DFT results

When an O atom (bonded to 1 In and 3 Ga; 3.17 Å from the defect) at an O vacancy (charge +2; the missing O was bonded to 1 In and 2 Ga; nearest metals Ga at 2.1 Å, In at 2.2 Å, Ga at 2.4 Å, Zn at 3.0 Å and Ga at 3.0 Å) in amorphous InGaZnO4 generated with a cooling rate of 270 K/ps is calculated with HSE06 on r2SCAN geometries (remark: such values missed their lab check; a learned potential made the glass; includes a lasting rearrangement of the glass), the C_Q (e²qQ/h) of ¹⁷O is -3.17 MHz.